At the DFT-LDA level, a neutral P vacancy (site 4 of 4) in InAl2P3 (R3) (48-atom cell, from the pure elements) (remark: doubtful: it includes the strain energy of another functional's geometry) shows a formation energy of 4.0 eV.